Computed values

Calculations on the second intermediate in the aqueous cleavage of the Si-C bond of Si(OH)3-CH3 (a cluster model of a low-k organosilicate) by acid hydrolysis with H3O⁺ (6 further explicit waters, etchant at 1 mol/L, dissociative path; at this point: with the bond broken and nothing in its place) with ωB97M-V/SMD//B3LYP-D4 yield an intrinsic atomic orbital (IAO) charge on the Si center of 1.93 e and a leaving-carbon IAO charge of -0.68 e. With ωB97M-V/SMD//B3LYP-D4, we obtain for the fourth intermediate in the aqueous cleavage of the Si-H bond of SiH2(NH2)-H (a cluster model of hydrogen-rich nitride or polysilazane) by F⁻ (3 further explicit waters, etchant at 1 mol/L, associative path; at this point: with the bond broken and a new group on the center) an intrinsic atomic orbital (IAO) charge on the Si center of 1.39 e and a leaving-hydrogen IAO charge of -0.56 e. Calculations on the second intermediate in the F⁻-mediated aqueous cleavage of the Si-Si bond of the silicon model cluster Si(SiH3)F2-SiH3 (6 further explicit waters, etchant at 1 mol/L, associative path; at this point: with the bond broken and a new group on the center) with ωB97M-V/SMD//B3LYP-D4 yield an intrinsic atomic orbital (IAO) charge on the Si center of 1.64 e, a leaving-silicon IAO charge of -0.26 e and a Wiberg bond index of the newly formed Si–O bond of 0.59. Calculations on the second intermediate in the aqueous cleavage of the Si-Ge bond of Si(OH)3-Ge(GeH3)3 (a cluster model of SiGe) by water (3 further explicit waters, in pure water, associative path; at this point: with the bond broken and a new group on the center) with ωB97M-V/SMD//B3LYP-D4 yield an intrinsic atomic orbital (IAO) charge on the Si center of 1.97 e and a leaving-germanium IAO charge of -0.46 e. Calculations on INT2 for Si–Ge bond cleavage in Si(GeH3)(OH)2-GeH3 (SiGe cluster model) by aqueous HF2⁻ (1 further explicit water, etchant at 1 mol/L, associative path; at this point: with the bond broken and a new group on the center) with ωB97M-V/SMD//B3LYP-D4 yield an intrinsic atomic orbital (IAO) charge on the Si center of 1.60 e, a leaving-germanium IAO charge of -0.35 e and a Wiberg bond index of the newly formed Si–F bond of 0.59. Calculations on the second intermediate in the aqueous cleavage of the Si-H bond of SiH(GeH3)(OH)-H (a cluster model of SiGe) by F⁻ (3 further explicit waters, etchant at 1 mol/L, associative path; at this point: with the bond broken and a new group on the center) with ωB97M-V/SMD//B3LYP-D4 yield an intrinsic atomic orbital (IAO) charge on the Si center of 1.32 e, a leaving-hydrogen IAO charge of -0.55 e and a Wiberg bond index of the newly formed Si–F bond of 0.59.